Computed values

thermal ALD of copper films on Cu(111) from [Cu(acac)2] with consecutive O2 and H2 exposures (doses: 10 Pa for 2 s then 100 Pa for 10 s then 100 Pa for 10 s, with 5 s purges, acac: acetylacetonate) was studied in a mean-field microkinetic model on optB88-vdW//rev-vdW-DF2 (worse than guessing on published processes) (remark: this model missed its lab check; the precursor already loosens a ligand as it lands; the model has no sink for the precursor's carbon, so any that stays limits growth; saturation is unsure, as dense layers rebuild the surface; self-limited growth), where its net per-cycle Cu growth at 100 °C equals 2.9 atoms/nm², its net per-cycle Cu growth at 200 °C equals 3.0 atoms/nm² and its net per-cycle Cu growth at 300 °C equals 5.8 atoms/nm².